Computed values

cubic double perovskite Ba2CaOsO6 by DFT (r2SCAN) => net magnetic moment 0.20 μB/atom
MnBi2S2Te2, free-standing 2D crystal by hybrid DFT (HSE06) => net magnetic moment 0.71 μB/atom
AgCo2 (space group P-3m1) by DFT (PBEsol) => net magnetic moment 1.12 μB/atom
CaVOF4 (space group Fdd2) by DFT (r2SCAN) => net magnetic moment 0.14 μB/atom
LuMn2Sb2 (space group P-3m1) by DFT (PBE) => net magnetic moment 0.00 μB/atom
TaVO4 (space group Cmmm), ↑↓↑↓ spin stacking of (010) planes by DFT (PBE) => net magnetic moment 0.00 μB/atom
Co2SO6 (space group P42/mnm) by DFT (r2SCAN) => net magnetic moment 0.00 μB/atom
FeRu3Zn2Pb2 (space group I4mm), cell parameters taken from FeRu3Zn2Ge2 by DFT (PBE) => net magnetic moment 0.28 μB/atom